Compound	System	Method	Remark	ε(+3/+2) − E_VBM, Al₀.₂₅Ga₀.₇₅N [eV]
nitrogen vacancy near the Al₂O₃/Al₀.₂₅Ga₀.₇₅N(0001) interface	1.5 Å into the Al₀.₂₅Ga₀.₇₅N from its (0001) gallium-face interface with Al₂O₃ (interface 1)	DFT-HSE06	one site in one model; a metastable level; the defect moves or rebonds away from this site; a lower state of another sort isn't counted; this method missed its lab check	1.67